{"formula": "Mo(110) surface with a 1/2 ML (2×1) oxygen overlayer in threefold sites", "case": "surface Mo atom (bonded to O, H and 10 Mo; 1.2 Å below the adsorbate-free surface's top heavy atom; one of 2 alike) beside reacted SiH4 (split into SiH3 (on O) and H (on Mo)), θ = 0.89 nm⁻²", "xc": "r²SCAN ΔSCF on r²SCAN+rVV10 geometries", "remark": "its lab check passed, but had no case like this; other products may be lower", "Fermi-referenced Mo 3d5/2 XPS binding energy calibrated to a single measured peak [eV]": 228.05, "Mo 3d5/2 chemical shift referenced to the substrate's own Mo 3d5/2 line [eV]": 0.15, "ΔBE_initial(Mo 3d5/2) vs. substrate peak [eV]": 0.28, "ΔBE_final(Mo 3d5/2) vs. substrate peak [eV]": -0.13}